DFT results

formula	space group	system	method	remark	principal ²⁹Si hyperfine value (smallest in size) [MHz]	principal ²⁹Si hyperfine value (middle in size) [MHz]	principal ²⁹Si hyperfine value (largest in size) [MHz]
diamond cubic Si	Fd-3m	Al on Si's site next to interstitial Cr, charge +1, spin 2, about Cs symmetry, nucleus: Si with 4 Si at 2.33 to 2.41 Å and 1 Cr at 2.55 Å, 2.55 Å from the atom with the most spin	HSE06	the isotropic part lacks core polarization	7.46	8.75	10.2